Calculated properties

r²SCAN+D3(BJ) predicts that Pt5Se9Te (Cm) (-2.4% uniaxial strain along [001]) has a calculated band gap of 0.00 eV.
DD-r²SCANH gives CH7Ga3O (P-1) a calculated band gap of 4.90 eV.
DFT (r2SCAN) predicts that Cu3Au-type MnPt3 has a calculated band gap of 0.00 eV.
MS-PBEl gives CuRuTa2 (P4/mmm) a calculated band gap of 0.00 eV.
DFT (r2SCAN) gives NbW2S3Te3 (Cm) a calculated band gap of 0.00 eV.
DFT (PBEsol) gives Nb4Mn4Ni4Tl3Ga (P-43m, no. 215) (remark: not the ground state) a calculated band gap of 0.00 eV.
DFT (PBEsol) predicts that scandium aluminum gallium oxide (Sc6AlGaO2) (Fmmm, no. 69) (uniaxial [010] strain of -1.5%) has a calculated band gap of 0.00 eV.
DFT (LDA) gives LaFCl2 (P6_3/mmc, no. 194) (-1.6% (0001) biaxial strain) a calculated band gap of 4.27 eV.
DFT (PBEsol) gives Ti5Al2CN2 (R-3m) a calculated band gap of 0.00 eV.
r²SCAN+D3(BJ)-ATM gives hafnium vanadium platinum selenide (HfVPt2Se8) (P2/m, no. 10) (FM ordering) a calculated band gap of 0.00 eV.
DFT (PBEsol) gives yttrium nickel aluminum silicide (Y2Ni4AlSi3) (P-4m2, no. 115) (+1.6% (001) biaxial strain) a calculated band gap of 0.00 eV.
GW (G₀W₀@r²SCAN) gives Cd4Zn2S3Te3 (Cm, no. 8) (+1% (001) biaxial strain, out-of-plane dimension fixed) a calculated band gap of 1.13 eV.
DFT (PBEsol) gives neptunium rhodium germanide (NpRh2Ge2) (I4/mmm, no. 139) (uniaxial [001] strain of +4.5%, laterally clamped) a calculated band gap of 0.00 eV.
r²SCAN+rVV10 predicts that VRh3 intermetallic (Pm-3m, no. 221) (+1.6% (001) biaxial strain) has a calculated band gap of 0.00 eV.
DFT (r2SCAN) gives NaBaHgBi intermetallic (F-43m, no. 216) (+1% (111) biaxial strain) a calculated band gap of 0.99 eV.
DFT (PBEsol) gives MoCo2Pt intermetallic (I4/mmm, no. 139) (pressure: 10 GPa) a calculated band gap of 0.00 eV.